Calculated properties

| formula | space group | system | theory | remark | result |
|---|---|---|---|---|---|
| MnFeNi | P3m1 | (11-20) surface, 6.1 Å film | DFT (PBE) | doubtful | near-Fermi-level density of states (DOS, window half-width ≈ 0.2 eV) 1.596 states/eV per atom |
| orthorhombic CuIn4 | Ccce, orthorhombic | - | DFT (LDA) | - | near-Fermi-level density of states (DOS, window half-width ≈ 0.2 eV) 0.352 states/eV per atom |
| orthorhombic WTiO4 (100) | Cmmm, orthorhombic | 13.3 Å film | DFT (PBE) | - | near-Fermi-level density of states (DOS, window half-width ≈ 0.2 eV) 0.497 states/eV per atom |
| WC-type vanadium(III) nitride (11-20) | - | 5.4 Å film | DFT (PBE) | - | near-Fermi-level density of states (DOS, window half-width ≈ 0.2 eV) 0.768 states/eV per atom |
| trigonal Ta2ZnS4 | P-3m1, trigonal | 2D sheet, 2 layers | PBE+D3(BJ) | doubtful | near-Fermi-level density of states (DOS, window half-width ≈ 0.2 eV) 0.112 states/eV per atom |
| TiPtSi2 | Pmn21 | (100) surface, 8.0 Å film | DFT (PBE) | - | near-Fermi-level density of states (DOS, window half-width ≈ 0.2 eV) 0.495 states/eV per atom |
| CaSi | - | (001) film, about 10 Å thick, with Ba for the outermost Ca | DFT (PBE) | doubtful | near-Fermi-level density of states (DOS, window half-width ≈ 0.2 eV) 0.334 states/eV per atom |
| trigonal Co2Pd (11-20) | P-3m1, trigonal | 6.6 Å film | DFT (PBE) | - | near-Fermi-level density of states (DOS, window half-width ≈ 0.2 eV) 1.066 states/eV per atom; spin polarization P close to the Fermi level -69.50 %; largest single-site spin moment (m_max) 2.013 μB |
| monoclinic ordered In0.5Al0.5Sb (010) | Cm, monoclinic | 11.5 Å film | DFT (PBE) | doubtful | near-Fermi-level density of states (DOS, window half-width ≈ 0.2 eV) 0.456 states/eV per atom |
| orthorhombic TiGeSi (010) | Fdd2, orthorhombic | 10.8 Å film | DFT (PBEsol) | - | near-Fermi-level density of states (DOS, window half-width ≈ 0.2 eV) 0.664 states/eV per atom |
| AuIn2 | - | film, in (111) orientation,, about 11 Å thick, with Sn for the outermost In | DFT (PBE) | doubtful | near-Fermi-level density of states (DOS, window half-width ≈ 0.2 eV) 0.406 states/eV per atom |
| cubic Li2LuIn (110) | Fm-3m, cubic | 9.6 Å film | DFT (PBEsol) | - | near-Fermi-level density of states (DOS, window half-width ≈ 0.2 eV) 0.649 states/eV per atom |
| tetragonal IrPdGe (100) | P4/nmm, tetragonal | 7.7 Å film | DFT (PBEsol) | - | near-Fermi-level density of states (DOS, window half-width ≈ 0.2 eV) 0.713 states/eV per atom |
| MgAl | - | film, in (11-20) orientation,, about 9 Å thick ({110} on the underlying cubic axes), with Pb for the outermost Mg | DFT (LDA) | doubtful | near-Fermi-level density of states (DOS, window half-width ≈ 0.2 eV) 0.413 states/eV per atom |
| rutile manganese(IV) oxide | - | - | PW91 | not the ground state; doubtful | near-Fermi-level density of states (DOS, window half-width ≈ 0.2 eV) 0.161 states/eV per atom; spin polarization P close to the Fermi level 95.98 % |
| In | I4/mmm | (001) surface, 8.6 Å film | DFT (PBEsol) | doubtful | near-Fermi-level density of states (DOS, window half-width ≈ 0.2 eV) 0.581 states/eV per atom |
| VSe2 | P-3m1 | sheet, 2 layers | DFT (r2SCAN) | - | near-Fermi-level density of states (DOS, window half-width ≈ 0.2 eV) 0.434 states/eV per atom; spin polarization P close to the Fermi level 45.06 %; largest single-site spin moment (m_max) 1.188 μB |
| tetragonal BaIn2SiGe (100) | I4mm, tetragonal | 6.9 Å film | DFT (PBEsol) | doubtful | near-Fermi-level density of states (DOS, window half-width ≈ 0.2 eV) 0.324 states/eV per atom |
| tetragonal MgSc2Ga2 | P4/mbm, tetragonal | - | DFT (PBEsol) | - | near-Fermi-level density of states (DOS, window half-width ≈ 0.2 eV) 0.714 states/eV per atom |
| orthorhombic TiCrO4 | Cmmm, orthorhombic | - | DFT (PBEsol) | - | near-Fermi-level density of states (DOS, window half-width ≈ 0.2 eV) 0.303 states/eV per atom; spin polarization P close to the Fermi level 100 %; largest single-site spin moment (m_max) 1.685 μB |
| monoclinic FeVSi2 | P21, monoclinic | - | DFT (PBEsol) | - | near-Fermi-level density of states (DOS, window half-width ≈ 0.2 eV) 0.826 states/eV per atom |
| L11 PtCu (10-10) | R-3m, rhombohedral | 6.3 Å film | DFT (PBE) | - | near-Fermi-level density of states (DOS, window half-width ≈ 0.2 eV) 0.855 states/eV per atom |
| Y2Ni2Ge | Immm | - | DFT (r2SCAN) | - | near-Fermi-level density of states (DOS, window half-width ≈ 0.2 eV) 0.668 states/eV per atom |
| trigonal ScCoTeSe (11-20) | P3m1, trigonal | 7.4 Å film | BLYP | - | near-Fermi-level density of states (DOS, window half-width ≈ 0.2 eV) 1.120 states/eV per atom |